Calculated properties

1. TaMo$_{2}$Sn intermetallic (P4$_{2}$/mmc, no. 131): DFT (r2SCAN) shear modulus of elasticity 107 GPa, tensile modulus 276 GPa
2. LiAl4O5(OH)3 (Cm): DFT (r2SCAN) shear modulus of elasticity 79 GPa, tensile modulus 199 GPa
3. calcium platinum oxide (CaPt$_{3}$O$_{6}$) (Immm, no. 71): DFT (r2SCAN) shear modulus of elasticity 83 GPa, tensile modulus 219 GPa
4. KNaLaAg(BO3)2 (P21/c): DFT (r2SCAN) shear modulus of elasticity 27 GPa, tensile modulus 71 GPa
5. GaCl$_{2}$F (Immm, no. 71): r2SCAN+rVV10 shear modulus of elasticity 25 GPa, tensile modulus 60 GPa
6. Ca$_{2}$Sc$_{4}$SiSe$_{5}$ (P2/m, no. 10): DFT (r2SCAN) shear modulus of elasticity 49 GPa, tensile modulus 120 GPa
7. La3Ga2AlCr2O12 (I-42d): DFT (r2SCAN) shear modulus of elasticity 80 GPa, tensile modulus 206 GPa
8. ScCuGe (P-62m): DFT (r2SCAN) shear modulus of elasticity 76 GPa, tensile modulus 186 GPa
9. Cs$_{2}$Al$_{2}$OSe$_{3}$ (P-1, no. 2): DFT (r2SCAN) shear modulus of elasticity 6 GPa, tensile modulus 16 GPa
10. InSiPS (Cmc21): r2SCAN+rVV10 shear modulus of elasticity 24 GPa, tensile modulus 58 GPa
11. CmVO$_{4}$ (I4$_{1}$/a, no. 88): r2SCAN+U shear modulus of elasticity 58 GPa, tensile modulus 153 GPa
12. Ruddlesden-Popper Sr$_{2}$TiO$_{4}$ (I4/mmm, no. 139): DFT (r2SCAN) shear modulus of elasticity 82 GPa, tensile modulus 207 GPa